Computed values

Cl1 In1 S1 in R3m; r2SCAN+rVV10; bulk modulus 29 GPa
AcSi2 (actinium silicide) in P42/mmc; r2SCAN+rVV10; bulk modulus 75 GPa
As8 Ge3 Mg4 Ti1 in P-4; r²SCAN; bulk modulus 59 GPa
HfMo2O6 (hafnium molybdenum oxide) in P21/c; r2SCAN+U; bulk modulus 230 GPa